According to rev-vdW-DF2, the reaction Ru(acac)2(CO)* → Ru(acac)(CO)* + acac* on Ru(0001) (acac: acetylacetonate) (remark: this method puts whole depositions too far uphill) has a reaction energy E_rxn, non-interacting separate adsorbates of -0.18 eV.
According to RPBE//rev-vdW-DF2, the elementary step MoO2Br2* + * → MoOBr2* + O* on Mo(110) (remark: this method puts whole depositions too far uphill) has a reaction energy E_rxn, non-interacting separate adsorbates of -0.13 eV.
According to RPBE//rev-vdW-DF2, detachment of CH3C(O)CC(CH3)O from the Ir adatom of Ir(CH3C(O)CC(CH3)O)* on Ir(111), with CH3C(O)CC(CH3)O remaining on the surface (remark: this method puts whole depositions too far uphill) has a reaction energy E_rxn, non-interacting separate adsorbates of 0.18 eV.
According to rev-vdW-DF2//r²SCAN+rVV10, the reaction [C6H5N]H* + HfCl4 → [C6H5N]HfCl3* + HCl at a full inhibitor layer of aniline (bound by aniline → C6H6N* + H*; 1.4 per nm²) on dried amorphous SiO2, with strained, exposed Si and 1.4 free OH per nm² (1.45 nm² cell) (remark: not checked against measurements; one patch of a glass that a learned potential made; the slab has a lower form) has a ΔEr for non-interacting reactants going to non-interacting products of 0.33 eV.
At the optB88-vdW//rev-vdW-DF2 level, the reaction RhF* → Rh* + F* on Rh(111) precovered with 9.9 AlF per nm² (slab cell with a surface area of 1.01 nm²) (remark: this method puts whole depositions too far uphill; the layer rearranges into a higher form than its reference, and a lower one may exist; an adsorbed state may be short-lived) shows a reaction energy E_rxn, non-interacting separate adsorbates of 0.73 eV.
At the rev-vdW-DF2 level, Cu(C2H5)(a) → Cu(a) + C2H5(a) on the (111) face of copper (remark: this method puts whole depositions too far uphill) shows a reaction energy E_rxn, non-interacting separate adsorbates of 0.34 eV.